First-principles data

SrPt5Ga2 in Immm by r2SCAN → electric field gradient Vzz at Sr 2.84 ×10²¹ V/m², asymmetry parameter of the electric field gradient at Sr 0.32, magnitude of CQ(Sr) 20.9 MHz, max. NQR freq. (Sr) 3.46 MHz, electric field gradient Vzz at Ga 6.31 ×10²¹ V/m², asymmetry parameter of the electric field gradient at Ga 0.98
AgCuS in Pnma, orthorhombic by r2SCAN → electric field gradient Vzz at S 3.98 ×10²¹ V/m², asymmetry parameter of the electric field gradient at S 0.64, magnitude of CQ(S) 6.68 MHz, max. NQR freq. (S) 3.56 MHz
BaRhO3 in P63/mmc, hexagonal by r2SCAN → electric field gradient Vzz at O -9.55 ×10²¹ V/m², asymmetry parameter of the electric field gradient at O 0.03, magnitude of CQ(O) 5.91 MHz, max. NQR freq. (O) 1.77 MHz
LiTlSr2Br6 in R3, rhombohedral by r²SCAN+rVV10 → electric field gradient Vzz at Li 0.00 ×10²¹ V/m², electric field gradient Vzz at Tl 4.72 ×10²¹ V/m², asymmetry parameter of the electric field gradient at Tl 0.00
Sr2AgZn6Al in C2/m, monoclinic by r2SCAN → electric field gradient Vzz at Al 1.28 ×10²¹ V/m², asymmetry parameter of the electric field gradient at Al 0.13, magnitude of CQ(Al) 4.54 MHz, max. NQR freq. (Al) 1.36 MHz
Hf2NiGe2 in C2/m by r2SCAN → electric field gradient Vzz at Ni 1.82 ×10²¹ V/m², asymmetry parameter of the electric field gradient at Ni 0.86, magnitude of CQ(Ni) 7.14 MHz, max. NQR freq. (Ni) 3.99 MHz
Li2LaNpO6 in R-3, rhombohedral by r2SCAN → electric field gradient Vzz at Li 0.133 ×10²¹ V/m², asymmetry parameter of the electric field gradient at Li 0.00, magnitude of CQ(Li) 0.128 MHz, max. NQR freq. (Li) 0.064 MHz, electric field gradient Vzz at La -18.3 ×10²¹ V/m², asymmetry parameter of the electric field gradient at La 0.00
LaCuSn3 in Cmmm, orthorhombic by r2SCAN → electric field gradient Vzz at La 1.83 ×10²¹ V/m², asymmetry parameter of the electric field gradient at La 0.40, magnitude of CQ(La) 9.13 MHz, max. NQR freq. (La) 1.92 MHz, electric field gradient Vzz at Cu 0.70 ×10²¹ V/m², asymmetry parameter of the electric field gradient at Cu 0.67
C19H12N2O2S in P-1, triclinic by r²SCAN+rVV10 → electric field gradient Vzz at S -19.9 ×10²¹ V/m², asymmetry parameter of the electric field gradient at S 0.94, magnitude of CQ(S) 33.5 MHz, max. NQR freq. (S) 19.0 MHz
TiPdCu4 in F-43m, cubic by r2SCAN → electric field gradient Vzz at Ti 0.00 ×10²¹ V/m², electric field gradient Vzz at Pd 0.00 ×10²¹ V/m², electric field gradient Vzz at Cu -2.73 ×10²¹ V/m², asymmetry parameter of the electric field gradient at Cu 0.00, magnitude of CQ(Cu) 14.5 MHz, max. NQR freq. (Cu) 7.27 MHz
Mn22CoC6 in Fm-3m by r2SCAN → electric field gradient Vzz at Co -5.71 ×10²¹ V/m², asymmetry parameter of the electric field gradient at Co 0.44, magnitude of CQ(Co) 57.9 MHz, max. NQR freq. (Co) 12.2 MHz, electric field gradient Vzz at C 0.67 ×10²¹ V/m², asymmetry parameter of the electric field gradient at C 0.33
FeMoCl6 in P-31c, trigonal by r²SCAN+U+rVV10 → electric field gradient Vzz at Fe 0.20 ×10²¹ V/m², asymmetry parameter of the electric field gradient at Fe 0.00, electric field gradient Vzz at Mo 0.65 ×10²¹ V/m², asymmetry parameter of the electric field gradient at Mo 0.00, magnitude of CQ(Mo) 0.346 MHz, max. NQR freq. (Mo) 0.104 MHz
LiTlS2 in I-42d, tetragonal by r2SCAN → electric field gradient Vzz at Li 0.008 ×10²¹ V/m², asymmetry parameter of the electric field gradient at Li 0.00, magnitude of CQ(Li) 0.0073 MHz, max. NQR freq. (Li) 0.0037 MHz, electric field gradient Vzz at Tl -0.067 ×10²¹ V/m², asymmetry parameter of the electric field gradient at Tl 0.00
C10H8I3N2Sb in P-1 by r²SCAN+rVV10 → electric field gradient Vzz at Sb 20.2 ×10²¹ V/m², asymmetry parameter of the electric field gradient at Sb 0.39, magnitude of CQ(Sb) 266 MHz, max. NQR freq. (Sb) 77.5 MHz
C16H18CdN12O2S2 in P-1 by r²SCAN+rVV10 → electric field gradient Vzz at Cd -7.49 ×10²¹ V/m², asymmetry parameter of the electric field gradient at Cd 0.95, electric field gradient Vzz at O -14.8 ×10²¹ V/m², asymmetry parameter of the electric field gradient at O 0.72, magnitude of CQ(O) 9.18 MHz, max. NQR freq. (O) 2.54 MHz
BaLa3Cr3TiO12 in P2/c, monoclinic by r²SCAN+U → electric field gradient Vzz at Ba -2.45 ×10²¹ V/m², asymmetry parameter of the electric field gradient at Ba 0.76, magnitude of CQ(Ba) 14.0 MHz, max. NQR freq. (Ba) 7.62 MHz, electric field gradient Vzz at Ti -3.24 ×10²¹ V/m², asymmetry parameter of the electric field gradient at Ti 0.35